| compound | system | method | remark | d$_{TS}$(Ti–O), reacting atoms [angstrom] | d$_{TS}$(N–Si), reacting atoms [angstrom] | d$_{TS}$(Ti–N), reacting atoms [angstrom] | d$_{TS}$(O–Si), reacting atoms [angstrom] |
|---|---|---|---|---|---|---|---|
| amorphous Si3N4 with 4.3 NH2 and 4.3 NH per nm² | reaction [C2H3O2]* + Ti(NMe2)4 → NMe2* + [C2H3O2]Ti(NMe2)3 (Ti(NMe2)4 = tetrakis(dimethylamido)titanium) at a full inhibitor layer of acetic acid (bound by AcOH + NH2* → C2H3O2* + NH3; 4.3 per nm²), less one molecule per cell,, 1.16 nm² cell | r2SCAN+rVV10 | one patch of a glass that a learned potential made; the slab has a lower form | 2.48 | 2.66 | 2.10 | 1.75 |